First-principles data

Crystal  Symmetry  System  Method  Remark  Work function [eV]
K$_2$AlF$_6$ (11-20)  P-3m1, #164  d$_{slab}$ = 11.2 Å  HISS  -  10.04
Pd$_3$AuSn$_6$ (11-20)  R-3m, #166  d$_{slab}$ = 4.4 Å  DFT (PBEsol)  -  4.38
Ti$_6$AuAs$_2$ (10-10)  P-62m, #189  d$_{slab}$ = 6.1 Å  DFT (r2SCAN)  -  4.01
Pd3Au  I4/mmm  (100) surface, 7.9 Å film  hybrid DFT (HSE06)  -  5.25
Ti$_2$CuH$_2$ (100)  I4/mmm, #139  d$_{slab}$ = 9.3 Å  OFR2  -  3.80
Sr2CuOsO6  I4/m  (100) surface, 10.7 Å film  DFT (PBEsol)  doubtful  4.71
Pd$_2$AuBi (110)  Fm-3m, #225  d$_{slab}$ = 9.3 Å  HISS  -  4.75
MoNi$_5$ (100)  Cmmm, #65  d$_{slab}$ = 5.3 Å  DFT (r2SCAN)  -  4.74